Computed values

According to ωB97X-D3(BJ), gaseous Ta(NtBu)Cl3⁻ (doublet, anion of: (tert-butylimido)trichlorotantalum) has a Ta–N interatomic distance of 1.773 Å, a shortest centre–ligand Ta–Cl bond distance of 2.370 Å, a maximum Ta–Cl distance (central atom to ligand) of 2.411 Å, a smallest Cl–Ta–Cl bond angle of 89 °, a largest chlorine–tantalum–chlorine bond angle of 117 ° and a smallest angle subtended at tantalum by its chlorine and nitrogen neighbours of 109 °. According to PBE0-D3(BJ), gaseous Ta(NtBu)(OiPr)3 has a d(Ta-N), centre to ligand of 1.773 Å, a d(Ta-O), centre to ligand of 1.894 Å, an intrinsic atomic orbital charge on the central Ta of 1.60 e and a net Bader charge on the Ta center of 2.75 e. At the ωB97X-D3(BJ) level, gaseous Ta(NtBu)Br (name: bromo(tert-butylimido)tantalum) (remark: a ground state's spin is unsure) shows a Ta–N interatomic distance of 1.738 Å, a Ta–Br interatomic distance of 2.446 Å and a Br–Ta–N angle of 120 °. At the ωB97X-D3(BJ) level, gaseous Ta(NtBu)H2 (name: (tert-butylimido)dihydridotantalum) shows a Ta–N interatomic distance of 1.741 Å, a distance from the tantalum centre to a ligand hydrogen atom of 1.808 Å, a hydrogen–tantalum–hydrogen angle of 121 ° and a H–Ta–N angle of 106 °.